DFT results

DFT-r2SCAN gives the RhRu(10-10) surface (space group P-6m2) a surface energy of 2.78 J/m².
DFT-r2SCAN gives Sn2OF5 (space group C2/m) a calculated band gap of 2.54 eV.
DFT-r2SCAN gives the (101) surface of CaCuO2 (space group P4/mmm) a surface energy of 1.19 J/m².
the RPA on formation and cohesion (on r2SCAN's orbitals) predicts that PdFeSr2O6 (space group R-3) has a cohesive energy by the RPA of 4.41 eV per atom and a formation energy by the RPA of -1.85 eV per atom.